Computed values

| compound | symmetry | system | method | remark | result |
|---|---|---|---|---|---|
| Au2Ag7Sn3 | Amm2 | +3.6% shear strain between [010] and [100] | r²SCAN | - | average nearest-neighbor distance 2.898 angstrom; min. Sn–1NN distance 2.990 angstrom; first-shell Sn bond distance (max.) 3.199 angstrom |
| K2Ge2CS | P3m1 | on the lattice of K2Sn2CS | GGA-PBE | - | average nearest-neighbor distance 2.636 angstrom; average nearest-neighbor distance at the 3-coordinate Ge site 2.380 angstrom |
| Co3Pt4Fe | P-4m2, tetragonal | +1.5% equibiaxial strain in (001), other strain components zero | GGA-PBEsol | - | average nearest-neighbor distance 2.600 angstrom; min. Co–1NN distance 2.563 angstrom; first-shell Co bond distance (max.) 2.730 angstrom |
| In2SbBi | P4mm, tetragonal | +2.25% strain along [100], no Poisson relaxation | PBE+D3(BJ) | - | average nearest-neighbor distance 3.062 angstrom; min. Sb–1NN distance 3.044 angstrom; first-shell Sb bond distance (max.) 3.058 angstrom |
| HgCd2MgSe4 | Pmm2, orthorhombic | +3% strain along [010], no Poisson relaxation | GGA-PBE | - | average nearest-neighbor distance 2.672 angstrom; min. Hg–1NN distance 2.721 angstrom; first-shell Hg bond distance (max.) 2.748 angstrom |
| Sn2SrCaO6 | P4/mmm, tetragonal | - | GGA-PBEsol | doubtful | average nearest-neighbor distance 2.188 angstrom; cell length a 5.719 angstrom; average nearest-neighbor distance at the 6-coordinate Sn site 2.022 angstrom |
| Ni2FeMn | P4/mmm, tetragonal | -3% equibiaxial strain in (001), other strain components zero | GGA-PBEsol | - | average nearest-neighbor distance 2.402 angstrom; min. Mn–1NN distance 2.402 angstrom; first-shell Mn bond distance (max.) 2.452 angstrom |
| PdCuNi2Co2 | P3m1, trigonal | +2% strain along [0001], no Poisson relaxation | GGA-PBE | - | average nearest-neighbor distance 2.508 angstrom; min. Cu–1NN distance 2.577 angstrom; first-shell Cu bond distance (max.) 2.603 angstrom |
| C (carbon) | - | sheet, uniaxial strain εyy = +2%, y in-plane and ⊥ shortest lattice vector | GGA-PBEsol | - | average nearest-neighbor distance 1.427 angstrom; out-of-plane distance between the outermost atoms 0.000 angstrom; min. C–1NN distance 1.427 angstrom; first-shell C bond distance (max.) 1.445 angstrom; in-plane transverse strain -0.345 % |
| HfTaVC3 | P3m1, trigonal | in the VTaNbC3 lattice | GGA-PBEsol | - | average nearest-neighbor distance 2.149 angstrom; average nearest-neighbor distance at the 6-coordinate Hf site 2.234 angstrom |
| ZnMg2O3 | P-3m1, trigonal | -3.6% strain along [0001], no Poisson relaxation | GGA-PBE | - | average nearest-neighbor distance 2.103 angstrom; min. Zn–1NN distance 2.140 angstrom; first-shell Zn bond distance (max.) 2.140 angstrom |
| MoTiSe3Te | P3m1, trigonal | in the WMoSe3Te lattice | PBE+D3(BJ) | - | average nearest-neighbor distance 2.557 angstrom; average nearest-neighbor distance at the 6-coordinate Ti site 2.533 angstrom |
| HfAl2SrO6 | Imm2, orthorhombic | +1.6% equibiaxial strain in (001), other strain components zero | GGA-PBE | - | average nearest-neighbor distance 1.982 angstrom; min. Sr–1NN distance 2.329 angstrom; first-shell Sr bond distance (max.) 2.536 angstrom |
| Ni4AgZn5 | P4/mmm | +1.5% uniaxial strain along [110], other dimensions held | GGA-PBE | - | average nearest-neighbor distance 2.542 angstrom; min. Ag–1NN distance 2.761 angstrom; first-shell Ag bond distance (max.) 2.894 angstrom |
| MnCdSeTe | Cm, monoclinic | +1.5% strain along [100], no Poisson relaxation | GGA-PBEsol | - | average nearest-neighbor distance 2.568 angstrom; min. Cd–1NN distance 2.658 angstrom; first-shell Cd bond distance (max.) 2.818 angstrom |
| Pd3PtSi4 | Pm, monoclinic | in the PtNi3Si4 lattice | GGA-PBE | - | average nearest-neighbor distance 2.372 angstrom; average nearest-neighbor distance at the 10-coordinate Pd site 2.546 angstrom |